- cubic TiBaO3 (Pm-3m, No. 221), uniaxially strained by +3% along [111], zero transverse strain: GW (G0W0 from PBE) calculated smallest direct gap 3.026 eV [measured: unstrained TiBaO3 (Pm-3m): band gap 3.41 eV (thermal gap from high-temperature equilibrium conductivity (above 600 C), conductivity minimum vs PO2)]
- ordered Na0.5Li0.5S (P63/mmc, No. 194): DFT-PBE (remark: without LO-TO splitting) highest zone-center phonon frequency 471 cm⁻¹